Computed values

Compound, Symmetry, Theory, Remark, Result
trigonal Ba2SrBi2, P-3m1, hybrid DFT (HSE06), -, theoretical least direct gap 0.54 eV; theoretical band gap with spin-orbit coupling 0.36 eV; theoretical least direct gap with spin-orbit coupling 0.36 eV
monoclinic NiCr11S16, C2/m, DFT (r2SCAN), -, mean Bader basin volume (Ni) 10.5 Å³; mean Bader basin volume (Cr) 9.7 Å³; mean Bader basin volume (S) 21.7 Å³
trigonal FeAl2F9, P-3m1, hybrid DFT (HSE06), -, theoretical band gap 5.68 eV
tetragonal Fr2PbF4, I4/mmm, DFT (r2SCAN), -, volume 25.6 Å³/atom
monoclinic TlFe2PdCl8, C2/m, r2SCAN+U+rVV10, -, "band centre from the valence band top (filled shells, Pd 4d) -1.45 eV; electrons per atom (filled shells, Cl 3p) 5.5; band centre from the valence band top (filled shells, Cl 3p) -3.37 eV"
orthorhombic BaY2MgO5, Immm, DFT (r2SCAN), -, theoretical band gap 3.48 eV
monoclinic C5H6AgNO3, P21/c, r2SCAN+rVV10, -, volume 9.1 Å³/atom
Ti2PdPtCu2In2, P-4m2, DFT (r2SCAN), "metallic, and in good metals electrons carry most of the heat", bulk over shear modulus 4.68; longitudinal sound speed 4.47 km/s; transverse sound speed 1.82 km/s; mean sound speed 2.06 km/s; Debye temperature 245 K; minimum lattice thermal conductivity 0.72 W/(m K)